Calculated properties

Task: estimate the r²SCAN+D3(BJ) result for a neutral tellurium vacancy (site 4 of 4) in tungsten molybdenum telluride WMoTe₄ (space group P2₁/m, #11) (24 atoms per supercell, pure elements as reference) (remark: doubtful: it includes the strain energy of another functional's geometry).
Answer: formation energy 2.1 eV

Q: What does r2SCAN give for a neutral oxygen vacancy (site 4 of 4) in magnesium zinc oxide MgZn₂O₃ (space group Pmm2, #25) (24 atoms per supercell, pure elements as reference)?
A: The formation energy is 5.2 eV.

Task: estimate the rVV10 result for a neutral selenium vacancy (site 3 of 3) in HfSSe (space group Cm, #8) (27 atoms per supercell, pure elements as reference) (remark: doubtful: it includes the strain energy of another functional's geometry).
Answer: formation energy 3.3 eV

Q: What does LDA give for a neutral O vacancy in BNbO4 (space group I41/amd) (36-atom cell, from the pure elements)?
A: The formation energy is 5.8 eV.

Q: What does r²SCAN+D4 give for a neutral oxygen vacancy in Ca₄PBiO (space group I4mm, #107) (35 atoms per supercell, pure elements as reference) (remark: doubtful: it includes the strain energy of another functional's geometry)?
A: The formation energy is 7.0 eV.

Q: What does PBE give for a neutral Ni vacancy in Ru2RhNiAl4 (space group R-3m) (32-atom cell, from the pure elements)?
A: The formation energy is 2.1 eV.

Task: estimate the PBE result for a neutral nitrogen vacancy (next to 4 Ti and 2 Zr) in zirconium titanium nitride Zr₃Ti₅N₄ (space group Amm2, #38) (24 atoms per supercell, pure elements as reference) (remark: doubtful: it includes the strain energy of another functional's geometry).
Answer: formation energy 4.4 eV

Task: estimate the PET-OMAD-S (machine-learned potential) result for a neutral native tin interstitial in Si₂GeSn (space group P4̄m2, #115) (+2% biaxial (001) strain, 32-atom supercell, elemental reference states).
Answer: formation energy 2.5 eV